Relaxed structures from a DFT study of a free-standing (011) film of 8 cation layers cut from monoclinic (P21/c) Hf0.5Zr0.5O2; Hf and Zr in alternate planes, with 4 H2O taken up on each face per 38 Å² cell

They can include metastable forms, forms that only their symmetry keeps from distorting, and reference structures, such as a clean host or a free molecule. Many lattices were held, and may come from another functional. Learned potentials proposed many of the starting structures, and made any amorphous part.

A film (16 H, 8 Hf, 40 O and 8 Zr atoms), relaxed in r2SCAN+rVV10:
72
Lattice="5.1073 0 0 0.8419 7.3607 0 0 0 33.7" pbc="T T F"
H 4.545 0.24 7.009
O 5.56 7.352 7.919
H 0.438 0.532 8.238
H 3.079 3.777 8.26
H 2.379 0.737 8.423
H 0.887 5.703 8.412
H 5.041 4.531 8.824
O 0.908 4.783 8.754
O 1.63 1.155 8.86
O 3.54 4.06 9.057
H 4.748 7.331 9.536
H 4.987 2.928 9.88
O 3.534 0.081 10.423
O 0.554 2.869 10.581
Zr 2.209 4.436 10.644
O 1.66 6.424 10.86
Hf 1.739 0.984 10.956
O 2.888 2.606 11.521
O 3.93 4.924 11.622
Zr 5.14 6.489 12.201
O 0.215 1.128 12.481
Hf 4.612 3.125 12.564
O 1.095 4.565 12.639
O 2.58 0.169 12.755
O 3.458 3.685 14.104
Zr 1.378 0.673 14.338
O 5.755 6.535 14.259
O 0.684 2.72 14.438
Hf 1.749 4.655 14.677
O 2.965 6.21 15.215
O 3.086 1.225 15.337
Zr 4.243 2.8 15.933
O 5.304 4.765 16.163
Hf 4.666 6.789 16.212
O 0.285 0.901 16.33
O 2.502 3.768 16.476
O 3.487 7.329 17.775
O 4.888 2.84 17.972
Zr 1.351 4.323 18.067
O 5.816 6.371 18.11
Hf 0.926 0.952 18.347
O 2.11 2.497 18.929
O 3.068 4.874 19.055
Zr 4.262 6.456 19.601
O 4.486 1.054 19.834
Hf 3.797 3.077 19.945
O 5.365 4.565 20.044
O 1.693 0.06 20.148
O 2.573 3.572 21.497
Zr 0.565 0.635 21.712
O 4.914 6.536 21.664
O 4.947 2.644 21.795
Hf 0.878 4.611 22.08
O 2.101 6.163 22.632
O 2.286 1.127 22.781
Zr 3.429 2.786 23.354
O 4.356 4.692 23.423
Hf 3.815 6.66 23.603
O 4.601 0.855 23.717
O 1.61 3.675 23.831
H 0.193 0.826 24.391
H 1.254 3.807 24.733
O 2.521 7.02 25.208
H 0.991 6.578 25.38
O 3.528 2.64 25.476
O 5.121 6.345 25.482
H 3.474 1.735 25.801
H 5.167 5.436 25.85
H 4.832 3.262 26.097
H 2.935 6.975 26.075
O 0.522 3.843 26.326
H 1.232 3.306 26.691
